{"formula": "a-Ta2O5 with an OH site density of 4.7 sites/nm²", "case": "reaction Hf(NMe2)4 → Hf(NMe2)3* + NMe2* (Hf(NMe2)4 = tetrakis(dimethylamido)hafnium), 1.27 nm² cell", "xc": "optB88-vdW//r2SCAN+rVV10", "remark": "not checked against measurements; one patch of a glass that a learned potential made; the slab has a lower form", "reaction energy before product desorption, relative to the separated reactants [eV]": -2.20}
{"formula": "pristine W(110)", "case": "reaction SiMe(NMe2)3 → C7H20N3Si* + H* (by C-H scission; SiMe(NMe2)3 = tris(dimethylamino)(methyl)silane), 1.13 nm² cell", "xc": "optB88-vdW//r2SCAN+rVV10", "remark": "not checked against measurements", "reaction energy from the separated reactants to the adsorbed products, with the surface annealed [eV]": -2.27}
{"formula": "H-terminated Si(100)-(2×1), one H per surface dimer atom", "case": "reaction Si-H* + Si2Cl6 → Si-Cl* + SiH(SiCl3)Cl2, 1.18 nm² cell", "xc": "ωB97M-V//r2SCAN+rVV10 with a CCSD(T) cluster correction", "remark": "not checked against measurements", "reaction energy before product desorption, relative to the separated reactants [eV]": -0.45, "ΔE, separated reactants → separated products [eV]": 0.02, "desorption energy of the gaseous by-product [eV]": 0.47}
{"formula": "pristine Mo(110)", "case": "reaction [O]* + MoCp2H2 → H* + [O]MoH(C5H5)2 (MoCp2H2 = bis(cyclopentadienyl)dihydridomolybdenum) at a full inhibitor layer of acetic acid (bound by AcOH → C2H3O* + O* + ½ H2; 3.9 per nm²), less one molecule per cell,, 1.54 nm² cell", "xc": "rev-vdW-DF2//r2SCAN+rVV10", "remark": "not checked against measurements", "ΔE, separated reactants → separated products [eV]": 2.39}
{"formula": "the reaction Ir(EtCp)(cod)* → Ir(EtCp)* + cod* on Ir(211)", "case": "cod: 1,5-cyclooctadiene", "xc": "rev-vdW-DF2", "remark": "this method puts whole depositions too far uphill", "reaction energy with each species adsorbed separately [eV]": -1.56}
{"formula": "reaction Mo(CH3C(CH2)(CH3)N)((CH3)3CN)* → Mo((CH3)3CN)* + CH3C(CH2)(CH3)N* on Si-terminated tetragonal MoSi2(112)", "xc": "r2SCAN+rVV10//rev-vdW-DF2", "remark": "this method puts whole depositions too far uphill; the surface itself rearranges", "reaction energy with each species adsorbed separately [eV]": -0.16}
{"formula": "reaction Ni(Cp)* → Ni* + (Cp)* on Al/Ni-terminated NiAl(110)", "xc": "r2SCAN+rVV10//rev-vdW-DF2", "remark": "this method puts whole depositions too far uphill", "reaction energy with each species adsorbed separately [eV]": 1.48}
{"formula": "the reaction SiF2I* → SiFI* + F* on Si-terminated C49-TiSi2(021) (axes a < c < b)", "xc": "RPBE//rev-vdW-DF2", "remark": "not checked against measurements; a pose with a barely broken bond is lower", "reaction energy with each species adsorbed separately [eV]": 0.04}
{"formula": "reaction of adsorbed NH3 with adsorbed F to produce adsorbed NH2 and HF on the Mo/N-terminated (001) surface of β-Mo2N", "xc": "optB88-vdW//rev-vdW-DF2", "remark": "not checked against measurements; the program warned about an electronic state", "reaction energy with each species adsorbed separately [eV]": 1.24}
{"formula": "pristine Ru(0001)", "case": "reaction RuCpEt(CO)2 → Ru(C5H5)Et(CO)* + CO* (RuCpEt(CO)2 = dicarbonyl(cyclopentadienyl)(ethyl)ruthenium) at a full inhibitor layer of bis(dimethylamino)dimethylsilane (bound by SiMe2(NMe2)2 → SiC6H17N2* + ½ H2; 1.9 per nm²), 1.57 nm² cell", "xc": "rev-vdW-DF2//r2SCAN+rVV10", "remark": "not checked against measurements; the inhibitors move aside, over an unknown barrier", "reaction energy before product desorption, relative to the separated reactants [eV]": -0.41}
{"formula": "a-HfO2 with an OH site density of 6.7 sites/nm²", "case": "reaction APTES → C9H22NO3Si* + H* (by N-H scission; APTES = (3-aminopropyl)triethoxysilane), 1.19 nm² cell", "xc": "rev-vdW-DF2//r2SCAN+rVV10", "remark": "not checked against measurements; one patch of a glass that a learned potential made", "reaction energy from the separated reactants to the adsorbed products, with the surface annealed [eV]": -0.87}
{"formula": "amorphous MoO3 with 4.1 OH per nm² (a model of molybdenum's native oxide)", "case": "reaction [C4H9O3P]H* + MoO2Cl2 → [C4H9O3P]MoO2Cl* + HCl at a full inhibitor layer of butylphosphonic acid (bound by BuPO3H2 + OH* → PC4H10O3* + H2O; 3.4 per nm²), less one molecule per cell,, 1.46 nm² cell", "xc": "HSE06-D3(BJ)//r2SCAN+rVV10", "remark": "not checked against measurements; a structure isn't fully relaxed; one patch of a glass that a learned potential made; the reference layer relaxed to a lower form", "ΔE, separated reactants → separated products [eV]": -0.29}
{"formula": "reaction AlH(acac)* → AlH* + acac* on Al-terminated RuAl(100)", "case": "acac: acetylacetonate", "xc": "r2SCAN+rVV10//rev-vdW-DF2", "remark": "this method puts whole depositions too far uphill", "reaction energy with each species adsorbed separately [eV]": 1.73}
{"formula": "the reaction SiN* → N* + Si* on Si-terminated PtSi(011) (axes b < a < c)", "xc": "r2SCAN+rVV10//rev-vdW-DF2", "remark": "not checked against measurements; the surface itself rearranges", "reaction energy with each species adsorbed separately [eV]": 0.97}
{"formula": "the reaction CH3CNHCH* → CH3CNHC* + H* on Rh(111)", "xc": "r2SCAN+rVV10//rev-vdW-DF2", "remark": "not checked against measurements; the slab's lower magnetic state isn't used", "reaction energy with each species adsorbed separately [eV]": 0.10}
{"formula": "amorphous Al2O3 with 7.2 OH per nm²", "case": "reaction [C4H10O3Si]H* + MoO2Cl2 → [C4H10O3Si]MoO2Cl* + HCl at a full inhibitor layer of butyltrihydroxysilane (bound by Si(nBu)(OH)3 + OH* → SiC4H11O3* + H2O; 3.6 per nm²), less one molecule per cell,, 1.11 nm² cell", "xc": "HSE06-D3(BJ)//r2SCAN+rVV10", "remark": "not checked against measurements; one patch of a glass that a learned potential made; the reference layer relaxed to a lower form; the slab has a lower form", "reaction energy before product desorption, relative to the separated reactants [eV]": -0.51}